When AlTiZnGa (space group Pmmm) is calculated with DFT (r2SCAN), the ρ is 5.854 g/cm3, the average distance from each atom to its closest neighbor is 2.747 angstrom, the a-axis length is 3.863 angstrom, the b is 3.907 angstrom, the lattice parameter c is 3.945 angstrom and the average Al-site bond length (12 nearest neighbors) is 2.761 angstrom.
We ran TM on Al3P2As (space group P6_3mc) (remark: doubtful: it includes the strain energy of another functional's geometry) and found that its heat of formation is -0.48 eV/atom.
When SrCoO6Br (space group P312) (+1% uniaxial strain along [0001], other dimensions held) is calculated with DD-RSH-CAM, the calculated smallest direct gap is 4.887 eV.
When HfTi2Ag3 (space group P4/mmm) is calculated with DFT-PBEsol, the volume is 17.1 Å³/atom.
When TiZrZn2 (space group Fm-3m) (cell parameters taken from HfZrZn2) is calculated with DFT-PBEsol (remark: doubtful), the λ is 0.080 and the mean free path l_e of conduction electrons at 300 K is 14.91 nm.
When CsRb2LaI6 (space group R3) is calculated with DD-RSH-CAM, the calculated smallest direct gap is 6.412 eV.
When YAu5 (space group P4/mmm) is calculated with MS2, the volume is 18.8 Å³/atom.
We ran MS-PBEl on Ti2NbIr (space group P42/mmc) (remark: doubtful: it includes the strain energy of another functional's geometry) and found that its heat of formation is -0.57 eV/atom.
We ran SOGGA on Na5H4Cl (space group Immm) and found that its calculated bandgap is 3.64 eV.
We ran DD-RSH-CAM on AgLaTe2 (space group R-3m) and found that its calculated smallest direct gap is 2.391 eV.
We ran hybrid DFT (HSE06) on BaMgAsH (space group P4/nmm) and found that its lowest optical-branch frequency at the BZ center (negative for an imaginary mode) is 67.95 1/cm.
We ran revTPSS on Cs2AgCl (space group R3m) (remark: doubtful: it includes the strain energy of another functional's geometry) and found that its heat of formation is -0.81 eV/atom.
We ran DFT (r2SCAN) on MgAg2SnS4 (space group P-42m) and found that its volume is 23.9 Å³/atom.
We ran optB88-vdW on TaNbRuCu (space group P2/m) and found that its density of electronic states g(E) within roughly 0.2 eV on either side of the Fermi level is 0.787 states/eV per atom and its average v_F is 4.591 10⁵ m/s.
We ran PBE0 on In2GaAlO6 (space group P-6m2) (+0.8% equibiaxial strain in (0001)) and found that its calculated bandgap is 4.13 eV.
When CsCu3SSe (space group P3m1) is calculated with DFT (LDA) (remark: doubtful), the electron band mass is 0.57 m_0.
We ran DFT (r2SCAN) on TiCoGe (space group P-62m) (+1.2% biaxial strain in the (0001) plane) (remark: doubtful: the cells may be in different spin or electronic states, so their differences needn't come from the stated change) and found that its density of electronic states g(E) within roughly 0.2 eV on either side of the Fermi level is 0.500 states/eV per atom, its spin polarization near the Fermi level is -29.92 %, its largest single-site spin moment (m_max) is 1.141 Bohr magnetons, its ΔE vs. the undeformed cell is -4.743 meV/atom and its average in-plane stress (tensile positive) is -2.679 GPa.
We ran DFT (r2SCAN) on SnGeSi4 (space group P3m1) (2 GPa) (remark: without LO-TO splitting) and found that its top zone-centre optical mode is 492 1/cm.
We ran vdW-DF-cx on CoAl2 (space group P-62m) and found that its density of electronic states g(E) within roughly 0.2 eV on either side of the Fermi level is 0.372 states/eV per atom.
When SnPb3S3Se (space group R3m) is calculated with LAK, the calculated bandgap is 0.71 eV.
When Co2AlSi2 (space group P-3m1) is calculated with DFT (r2SCAN), the electron-phonon resistivity at 300 K is 8.3 μΩ·cm.
When wurtzite BeTe is calculated with DFT-PBEsol, the Voigt–Reuss–Hill shear modulus is 40.51 GPa, the Young's modulus E in the Hill approximation is 99.25 GPa, the C11 is 119.0 GPa, the C12 is 35.64 GPa, the C13 is 23.45 GPa and the C33 is 138.5 GPa.
We ran DFT (r2SCAN) on LiTlCl2 (space group Cmcm) (+3% biaxial strain in the (010) plane, other dimensions held) and found that its ΔE vs. the undeformed cell is 6.606 meV/atom and its average in-plane stress (tensile positive) is 1.286 GPa.
We ran PET-OMAD-S (machine-learned potential) on Mg3N2 (space group P6_3/mmc) (remark: without LO-TO splitting) and found that its top zone-centre optical mode is 664 1/cm.
We ran optB88-vdW on Mo2NbRu2Cu (space group P4mm) and found that its density of electronic states g(E) within roughly 0.2 eV on either side of the Fermi level is 1.008 states/eV per atom.
We ran DFT-PBEsol on BaSrZrS4 (space group P2_1/m) and found that its hole effective mass m_h* harmonically averaged over directions is 1.258 m_0.
We ran DFT-PBEsol on Sc3Ru2Al (space group P4/mmm) and found that its B_0 is 121 GPa.
We ran r2SCAN+rVV10 on Sc4HfCu (space group P4/mmm) and found that its density of electronic states g(E) within roughly 0.2 eV on either side of the Fermi level is 1.112 states/eV per atom.
We ran MACE-MPA-0 (machine-learned potential) on L12 Pt3Ni (space group Pm-3m) (+2.25% shear strain between [110] and [001]) and found that its ΔE vs. the undeformed cell is 2.195 meV/atom and its shear stress is 2.138 GPa.
When MgAlGaSnAs4 (space group I-4) (at 3 GPa) is calculated with DFT-PBEsol (remark: without LO-TO splitting), the top zone-centre optical mode is 348 1/cm.
We ran DFT-PBEsol on Ba2TaSnO6 (space group P4/mmm) ([110] axis strained uniaxially by +1.5%) and found that its lowest optical-branch frequency at the BZ center (negative for an imaginary mode) is -62.05 1/cm.
When Nb3Al3Si2C4 (space group P-3m1) is calculated with r2SCAN+SOC, the calculated bandgap is 0.00 eV.